Computed values

We ran WC on InBiAsP (space group R3m) ((1,1) superlattice) and found that its computed band gap is 0.00 eV.
We ran r2SCAN on ZrHfCS (space group P-6m2) and found that its computed band gap is 0.00 eV.
When TiNiSi-type NiMnSi is calculated with HSE06, the computed band gap is 0.00 eV.
When Cd2OTe (space group I-42d) is calculated with HSE06, the computed band gap is 0.46 eV.